First-principles data

formula  space group  functional  result
Ca2UPuP4  P2/m  r²SCAN  calculated fundamental gap including spin–orbit effects 0.00 eV
C7H11N3O3  No. 2  HSE  calculated Eg 3.64 eV
Sc3RuIn3Sn2  P-62m  r²SCAN  optical dielectric constant (real part, 633 nm) 16; imaginary permittivity ε″ at 633 nm 17
ZnPtF5  C2/c  r²SCAN  E_coh with spin-orbit coupling 3.41 eV atom⁻¹
C2MgSSc4  No. 187  r²SCAN  mean Sc Bader volume 11.4 Å3; mean Mg Bader volume 34.8 Å3; mean C Bader volume 18.7 Å3; mean S Bader volume 22.9 Å3
GdRuGe  Pnma  r²SCAN  compression modulus 126 GPa
Ta8W  No. 139  r²SCAN  shear modulus of elasticity 73.6 GPa; Young's modulus of elasticity 198 GPa; lateral contraction ratio ν 0.35; ρ 16.9 g cm⁻³; K 213 GPa; universal anisotropic index 0.01
Al4Sc5Ti  No. 123  r²SCAN  second-order elastic constant C11 107 GPa; second-order elastic constant C12 60.3 GPa; second-order elastic constant C13 72.9 GPa; second-order elastic constant C33 98.0 GPa; second-order elastic constant C44 92.7 GPa; second-order elastic constant C66 78.3 GPa
Mn12Nb  No. 119  r²SCAN  formation energy per atom 0.10 eV atom⁻¹
NbSSe  No. 164  r2SCAN+rVV10  zz component of the Nb electric-field-gradient tensor in its principal axis system -7.15 ×10²¹ V/m²; ηQ(Nb) 0.00; magnitude of the Nb quadrupole coupling constant 55.3 MHz; highest Nb NQR frequency 9.22 MHz; zz component of the Se electric-field-gradient tensor in its principal axis system -8.11 ×10²¹ V/m²; ηQ(Se) 0.00
kröhnkite (Na2Cu(SO4)2·2H2O)  -  HSE  calculated Eg 4.24 eV
C10H13Cl2NO4  P-1  HSE  calculated Eg 2.24 eV
InMg2Ni  No. 194  r²SCAN  average partial charge on magnesium by Bader partitioning 1.46 e; average partial charge on nickel by Bader partitioning -2.18 e; average partial charge on indium by Bader partitioning -0.73 e
AmFe4Gd3O12  No. 6  r2SCAN+U shifted to the HSE06 gap  direct absorption onset at α = 1 μm⁻¹ 3.24 eV; calculated absorption onset relative to the band gap 0.08 eV; direct absorption onset at α = 10 μm⁻¹ 4.29 eV; 589 nm absorption coefficient due to k-conserving transitions 0.00 per μm; ideal solar cell efficiency η (thickness L = 0.5 μm, direct absorption) 1.6 %
AuIrS3Sn  No. 63  r²SCAN  plasma frequency 1.47 eV; rms electron group velocity at EF 2.43 ×10⁵ m/s; ρ0 × λ 63.8 ×10⁻¹⁶ Ω m²; lowest plasma frequency ωp 1.05 eV; largest principal value of ωp 2.04 eV; best-axis ρλ 38.2 ×10⁻¹⁶ Ω m²
Am2Cl8K  No. 2  r2SCAN+rVV10  atomic volume 29.4 Å3/atom
Sn4SeS3  Pm  r2SCAN+rVV10  hole effective mass along b 0.28 m_0; mh* along a 0.64 m_0; m*h,∥c 29 m_0
C4H8GeO8  No. 14  HSE  calculated Eg (direct) 6.89 eV; calculated fundamental gap including spin–orbit effects 6.87 eV
In15Sc4Y  No. 123  r²SCAN  imaginary part of the dielectric constant due to interband transitions at 0.5 eV 39; imaginary part of the dielectric constant due to interband transitions at 0.75 eV 20; imaginary part of the dielectric constant due to interband transitions at 1 eV 41; imaginary part of the dielectric constant due to interband transitions at 1.25 eV 44; imaginary part of the dielectric constant due to interband transitions at 1.5 eV 40; imaginary part of the dielectric constant due to interband transitions at 2 eV 27
Br8SnTl6  No. 148  r2SCAN+rVV10  energy above the convex hull 35 meV atom⁻¹; E_coh per atom 2.87 eV atom⁻¹; ρ 6.31 g cm⁻³; ΔEf with SOC -0.832 eV atom⁻¹
RbLiFeSe2  I-4m2  r²SCAN  electron eff. mass (ab plane) 11 m_0
AcLaSn6  No. 123  r²SCAN  absorption cross section per unit volume of a small sphere in water from 400 to 700 nm 13 μm²/μm³; absorption cross section per unit volume of a small sphere in water from 700 to 1350 nm 2.8 μm²/μm³
Rh4RuTi5  No. 123  r²SCAN  atomic volume 14.7 Å3/atom
Sr2CuO2(CO3)  I4/m  HSE  calculated Eg 2.76 eV
PbFCl-type FHoS  -  r²SCAN  compression modulus 120 GPa
Hg3O10SeTe2  No. 4  r2SCAN+rVV10  energy above the convex hull 40 meV atom⁻¹; E_coh per atom 3.21 eV atom⁻¹; ρ 7.60 g cm⁻³; ΔEf with SOC -0.795 eV atom⁻¹
AgCl6Zr  No. 12  r2SCAN+rVV10 shifted to the HSE06 gap  refractive index in the long-wavelength limit 2.19; ε∞ 4.80; real part of the complex refractive index at 589 nm 2.16; long-wavelength birefringence 0.489; Δn(589 nm) 0.931; direct absorption onset at α = 1 μm⁻¹ 1.65 eV
C8H40N4O16P4  No. 14  HSE  calculated Eg (direct) 7.92 eV; calculated fundamental gap including spin–orbit effects 7.81 eV
HfTaTe4  C2/m  r2SCAN+rVV10  magnitude of the Ta quadrupole coupling constant 1264 MHz; highest Ta NQR frequency 268 MHz
Na3AmBi2  P-3m1  r2SCAN+rVV10  calculated fundamental gap including spin–orbit effects 0.00 eV
AsBa2GeN  No. 11  r2SCAN+rVV10  energy above the convex hull 95 meV atom⁻¹; E_coh per atom 4.20 eV atom⁻¹; ρ 5.48 g cm⁻³
Zn2MnWO6  R3  r2SCAN+U shifted to the HSE06 gap  refractive index in the long-wavelength limit 2.23; ε∞ 4.98; real part of the complex refractive index at 589 nm 2.35; long-wavelength birefringence 0.050; Δn(589 nm) 0.058; constringence 12